Calculated properties

[HSE06] (100) BaMgAg surface in P4/nmm, tetragonal, 4.7 Å thick film: work function = 2.25 eV
[r²SCAN] Sc5Se4S in Immm, (010) surface, 10.7 Å film: work function = 3.06 eV
[PBEsol] YIr2P2, thin (100)-oriented layer, about 8 Å thick, orientation given in the ordered crystal's axes, with platinum in place of the outermost iridium: work function = 4.41 eV
[r²SCAN] Ta6V7 in R-3m, (10-11) surface, 12.8 Å film: work function = 4.05 eV
[HSE06] (100) Pd5Sn surface in C2/m, monoclinic, 4.1 Å thick film: work function = 4.42 eV
[v2-sregTM] (10-10) SrPt2Ge surface in P63/mmc, hexagonal, 11.3 Å thick film: work function = 3.91 eV
[GAM] (10-10) Sc3RuPt2 surface in P-3m1, trigonal, 3.9 Å thick film: work function = 3.50 eV
[r²SCAN] HfNbSn2S8, sheet: work function = 5.76 eV